r²SCAN predicts that TaNb3C4 [Pm-3m] has a mean density of states in a window of roughly ±0.4 eV centred on E_F of 0.348 states/eV per atom and a ΔH_mix relative to NbC (Fm-3m) and TaC (Fm-3m) of 1.580 meV atom⁻¹.